Calculated properties

amorphous In-Zn-O with In:Zn = 1:3, Zn atom (bonded to 5 O at 1.99 to 2.16 Å), undefected host, quenched structure no. 4 by r²SCAN with semicore states (remark: such values missed their lab check; a learned potential made the glass; the sign means little, as η is near 1) → quadrupole coupling C_Q of ⁶⁷Zn 16.2 MHz
SrRuO3/t-PbTiO3 (P4mm)/SrRuO3 (001) junction with RuO2-terminated electrodes at zero bias (short circuit), 17 cation planes thick, ending in PbO, cubic perovskite SrRuO3 strained to fit the film, abrupt single-domain model, with Sr in place of all the outermost cations at its top interface, polarized away from the top interface, planes counted from the interface that the polarization points away from by r²SCAN+rVV10 (remark: not checked against measurements) → density of states at the Fermi level in cation plane 7 2.4e-06 per eV per cation, density of states at the Fermi level in cation plane 8 4.6e-07 per eV per cation, density of states at the Fermi level in cation plane 9 2.7e-07 per eV per cation, density of states at the Fermi level in cation plane 10 1.8e-06 per eV per cation, density of states at the Fermi level in cation plane 11 1e-06 per eV per cation, density of states at the Fermi level in cation plane 12 4.3e-05 per eV per cation
substitutional W at a top-layer Si site of the Si-terminated tetragonal WSi2(112) surface by rev-vdW-DF2 → height of W above the clean surface's top atoms 0.02 Å, displacement of W from the lattice site 0.09 Å, distance from W to the nearest Si 2.56 Å, distance from W to the nearest W 2.58 Å, Bader charge of W 0.23 e, largest displacement of a host atom 0.17 Å
pristine Ru(0001), band of the rock of CH3 bonded to three Ru (mixed with the antisymmetric C-H stretch of CH3 bonded to three Ru; the higher in wavenumber of 2 such; one mode per cell) at the reacting site before the step Me* + H* → CH4 (earlier: CH4 dissociates at a bond to H), 1.0 nm² supercell by rev-vdW-DF2 (remark: such values missed their lab check in r2SCAN+rVV10) → harmonic wavenumber 517 cm-1
amorphous InGaZnO4 (cooled at 270 K/ps), In atom (neighbours O at 2.02, 2.11, 2.16, 2.20 and 2.26 Å; nearest metal Zn at 3.03 Å; 5.02 Å from the defect) at an O vacancy (charge +1; the missing O was bonded to 2 In and 2 Zn; nearest metals Zn at 1.9 Å, In at 2.2 Å, In at 2.3 Å, Zn at 2.5 Å and Zn at 3.2 Å) by HSE06 on r²SCAN geometries (remark: not checked against measurements; a learned potential made the glass; this method's Ga and In couplings were 30 to 70% too small in two measured radicals; the isotropic part lacks core polarization; this form is never the stable one in HSE06) → isotropic ¹¹⁵In hyperfine coupling 108 MHz, principal ¹¹⁵In hyperfine value (smallest in size) 105 MHz, principal ¹¹⁵In hyperfine value (middle in size) 105 MHz, principal ¹¹⁵In hyperfine value (largest in size) 113 MHz
amorphous In-Zn oxide (In:Zn = 5:1), O atom (bonded to 4 In; 2.67 Å from the defect) at an O vacancy holding one H (charge +1; as H on metal; the missing O was bonded to 3 In and 1 Zn; nearest metals In at 2.0 Å, Zn at 2.5 Å, In at 2.6 Å, In at 2.8 Å and In at 3.0 Å) by HSE06 on r²SCAN geometries (remark: such values missed their lab check; a learned potential made the glass) → quadrupole coupling C_Q of ¹⁷O -2.55 MHz
the reaction MoO2(CH3)Br* + H* → MoO2Br* + CH4* on Mo(321) by harmonic transition-state theory on rev-vdW-DF2 (remark: this method missed its lab check on barriers; only an estimate, as no saddle converged) → log10 of the forward rate constant in s⁻¹ (200 °C, per site at unit coverages) -1.0, log10 of the forward rate constant in s⁻¹ (300 °C, per site at unit coverages) 1.5, log10 of the forward rate constant in s⁻¹ (400 °C, per site at unit coverages) 3.2, log10 of the backward rate constant in s⁻¹ (300 °C, per site at unit coverages) 2.4
free pair of neutral phosphorus and hafnium atoms, lowest electronic state found, unrestricted calculation by scalar-relativistic r²SCAN → expectation value of S² (1.2 Å apart) 3.76, expectation value of S² (1.3 Å apart) 1.25, expectation value of S² (1.4 Å apart) 1.41, expectation value of S² (1.5 Å apart) 1.25, expectation value of S² (1.6 Å apart) 0.76, expectation value of S² (1.8 Å apart) 0.76
extra Ru atom in borosilicate glass with four B to 15 Si, q = -1, midgap Fermi level, mean over the most stable site in each supercell by PBEsol on r²SCAN geometries (remark: not checked against measurements; the glass is a bond-switching model) → solution energy (against bulk Ru) 6.51 eV, solution energy (against a free Ru atom) -1.26 eV
orthorhombic YGe3 (space group Cmcm, orthorhombic), r²SCAN geometry, c < a < b setting by HSE06 + Boltzmann transport with a constant mean free path (remark: the same calculation in r2SCAN missed its lab check; so anisotropic that a polycrystal's value can lie far from the mean) → apparent carrier density from the size of the mean Hall coefficient at 295 K 17.7 ×10²² cm⁻³, Hall mobility at 295 K per nm of mean free path 0.217 cm²/(V s)
YCoSi2 (space group Cmcm), r2SCAN structure, axes c < a < b by PBEsol + Boltzmann transport with a constant mean free path (remark: the same calculation in r2SCAN missed its lab check; so anisotropic that a polycrystal's value can lie far from the mean) → ordinary weak-field Hall coefficient at 295 K (negative if electron-like) (field along a) 2.80 ×10⁻¹⁰ m³/C, ordinary weak-field Hall coefficient at 295 K (negative if electron-like) (field along b) 0.497 ×10⁻¹⁰ m³/C, ordinary weak-field Hall coefficient at 295 K (negative if electron-like) (field along c) 2.07 ×10⁻¹⁰ m³/C, ordinary weak-field Hall coefficient at 295 K (negative if electron-like) (averaged over directions) 1.79 ×10⁻¹⁰ m³/C
gas-phase reaction Bi(SiMe3)3 → Bi(SiMe3)2 + SiMe3 by PBE0-D3(BJ) → Bi-Si distance to the leaving ligand in the reactant 2.651 Å, total Wiberg-Mayer bond order to the leaving ligand 0.93, relaxed force constant of the bond that breaks 120 N/m, Bader charge on the leaving ligand in the reactant 0.10 e, electronic dissociation energy to unrelaxed fragments 255 kJ/mol
amorphous Ga-Zn oxide (Ga:Zn = 1:2), O atom (bonded to 1 Ga and 2 Zn; to 1 Ga and 3 Zn without the defect; 3.39 Å from the defect) at an O vacancy holding one H (charge -1; as H on metal; the missing O was bonded to 1 Ga and 3 Zn; nearest metals Zn at 1.5 Å, Zn at 1.6 Å, Zn at 1.8 Å, Zn at 2.0 Å and Zn at 3.3 Å) by r²SCAN (remark: such values missed their lab check; a learned potential made the glass; metals trap two of the electrons, and in HSE06 such forms are almost never as stable as charge +1) → quadrupole coupling C_Q of ¹⁷O 4.88 MHz, field-gradient asymmetry η 0.17
amorphous In-Ga-Zn-O (In:Ga:Zn = 5:1:6), In atom (bonded to 6 O at 2.06 to 2.28 Å), undefected host, quenched structure no. 1 by r²SCAN with semicore states (remark: such values missed their lab check, which had only other elements; a learned potential made the glass) → quadrupole coupling C_Q of ¹¹⁵In 194 MHz
gas-phase reaction RhF3 → RhF2 + F by optB88-vdW//PBE0-D3(BJ) (remark: not checked against measurements) → reaction enthalpy at 298 K 315.2 kJ/mol
gaseous RuCp, name: (cyclopentadienyl)ruthenium by ωB97M-V//ωB97X-D3(BJ) → vertical ionization energy 5.72 eV
bare GaAs(110), reaction Al(CH3)3(g) → Al(CH3)2* + CH3* (dissociative adsorption; Al(CH3)2 goes to the Ga atom and CH3 to the As atom) at two top atoms that surface each other across a trough (bare Ga and bare As), surface cell area 1.35 nm² by HSE06-D3(BJ)//r²SCAN+rVV10 (remark: r2SCAN+rVV10 missed its lab check on barriers) → activation barrier (from the adsorbed state) 2.41 eV, transition-state energy (relative to the separated reactants) 0.99 eV, reverse barrier 1.19 eV
amorphous SiO2 film surface with an areal OH density of 4.1/nm², reaction [C2H5O]* + MoO2Cl2 → Cl* + [C2H5O]MoO2Cl at a full inhibitor layer of ethanol (bound by EtOH + OH* → C2H5O* + H2O; 3.4 per nm²), 1.45 nm² surface unit cell by ωB97M-V//r²SCAN+rVV10 (remark: not checked against measurements; an unconfirmed saddle; one patch of a glass that a learned potential made; the slab has a lower form) → transition-state energy (relative to the separated reactants) 0.52 eV, activation barrier (from the adsorbed state) 1.14 eV
gas-phase reaction Al(NMe2)3 → Al(NMe2)2 + NMe2 by a collision-limit estimate on ωB97M-V//PBE0-D3(BJ) (remark: not checked against measurements) → log10 of an upper bound on the high-pressure rate constant in s⁻¹ (200 °C) -23.3, log10 of an upper bound on the high-pressure rate constant in s⁻¹ (300 °C) -15.7, log10 of an upper bound on the high-pressure rate constant in s⁻¹ (400 °C) -10.3
wurtzite GaN (space group P63mc, hexagonal), Rh(Ga), charge state +2, free-carrier scattering neglected, defect concentration 1 × 10²⁰ cm⁻³, directionally averaged by PBEsol (partly with r²SCAN force constants) + T-matrix and Boltzmann transport (remark: the same calculation in r2SCAN missed its lab check on dopants that give free carriers; the defect's scattering is probably a little low; from a small supercell, whose images affect the defect strongly) → lattice thermal conductivity at 300 K (with only the defect's force-constant change) 143 W/(m K)
hydroxylated m-HfO2(-111) with terminal and bridging OH coverages of 2.3 and 2.3 nm⁻², C atom (bonded to 2 H, C and Al; C-C 1.54 Å, C-Al 1.98 Å) of intact adsorbed AlEt3, adsorption density 0.76 nm⁻² by HSE06 ΔSCF on r²SCAN+rVV10 geometries (remark: not checked against measurements; a bond of the surface opens) → core-level C 1s binding-energy shift (relative to C bonded to 2 H, C and Al in gaseous AlEt3) -1.35 eV
ZrAl (space group Cmcm), Zr on Al's site paired with one Al vacancy by r²SCAN (remark: not checked against measurements; a lower path may exist; uses lower magnetic states in which it wasn't relaxed) → migration volume (along b) 2.7 Å³, Vineyard attempt frequency (along b) 6.0 THz, magnitude of the saddle's imaginary frequency (along b) 1.4 THz
the reaction CCHCHCCHC* → CCHCHC* + CHC* on Ni(111) by harmonic transition-state theory on RPBE//rev-vdW-DF2 (remark: the barrier may be too low, as DFT didn't follow the whole path) → log10 of the forward rate constant in s⁻¹ (200 °C) 1.0, log10 of the forward rate constant in s⁻¹ (300 °C) 3.1, log10 of the forward rate constant in s⁻¹ (400 °C) 4.6, log10 of the backward rate constant in s⁻¹ (300 °C, per site at unit coverages) 5.8
gaseous RuCl(OH)⁺, cation of: chloro(hydroxo)ruthenium by ωB97M-V//ωB97X-D3(BJ) → ground-state spin multiplicity 4
cubic ZrN (space group Fm-3m, cubic), F trapped at a vacancy of Zr, F with 3 Zr and 4 N neighbors, incl. Zr vacancy formation, μ_F from HF with H2 as product, μ_Zr from pure Zr by r²SCAN+rVV10 on rescaled r²SCAN geometries (remark: not checked against measurements) → solution energy (without zero-point energy) 3.81 eV, solution energy (with zero-point energy from r2SCAN) 3.77 eV
gaseous MnO2, name: manganese dioxide by CCSD(T)//ωB97X-D3(BJ) (remark: not checked against measurements) → anion vertical detachment energy 2.81 eV
Sb in place of one Ir atom 0.8 Å below the Si-terminated IrSi(011) surface, axes b < a < c, Sb relaxes off the site by RPBE on rescaled rev-vdW-DF2 geometries (remark: the same calculation in rev-vdW-DF2 missed its lab check on pure metals; metastable, as the impurity lies lower away from the site) → substitution energy (Sb taken from gaseous SbH3 minus 3/2 H2, Ir returned to solid Ir) -0.27 eV
4H-SiC (space group P63mc), Pb on C's site, 4H polytype, hexagonal (h) C site, neutral, averaged over directions by PBEsol (partly with r²SCAN force constants) + T-matrix and Boltzmann transport (remark: the same calculation in r2SCAN missed its lab check; from a small supercell, whose images affect the defect strongly) → lattice thermal conductivity at 300 K (1e17 defects/cm³) 421 W/(m K), lattice thermal conductivity at 300 K (1e18 defects/cm³) 394 W/(m K), lattice thermal conductivity at 300 K (1e19 defects/cm³) 287 W/(m K), lattice thermal conductivity at 300 K (1e20 defects/cm³) 117 W/(m K)
HF attack on the germanium model cluster GeH(OH)2-GeH3 with Ge–Ge bond rupture in aqueous solution, 1 M etchant, 3 more waters treated explicitly, associative channel by PBE0-D3(BJ)/SMD//B3LYP-D4 (remark: this method missed its lab check; the change with temperature is unreliable; ωB97M-V's barriers for Ge and SiGe are far above those from measured etch rates) → log10 of the Eyring rate per bond in s⁻¹ (80 °C, 1 mol/L of etchant) -9.4
wurtzite Al0.67Sc0.33N with B on 2.08% of the cation sites, stress-free, one quasi-random Al31Sc16BN48 cell by LDA (remark: the same calculation in r2SCAN+rVV10 missed its lab check) → electromechanical coupling kt² 27.0 %
amorphous Si3N4 with 4.3 NH2 and 4.3 NH per nm², with adsorbed N2H4, molecular adsorption, coverage 0.86 nm⁻² by HSE06-D3//r²SCAN+rVV10 (remark: not checked against measurements; one small patch, and a learned potential made the glass; the surface is metastable, as it has a lower form) → adsorption energy (negative if bound) -0.84 eV
a shorted capacitor of polar (Pca21) HfO2 (111) between N-ended VN(111) electrodes, 6 cation planes thick, rock-salt VN strained to fit the film, abrupt single-domain model, polarization counted from cubic fluorite by r²SCAN+rVV10 (remark: not checked against measurements; the electrode is strained by up to 7.3%; an electrode reconstructed; sensitive to the k-mesh; sensitive to spin) → out-of-plane electric field in the film (negative if it opposes the polarization) 1.4 MV/cm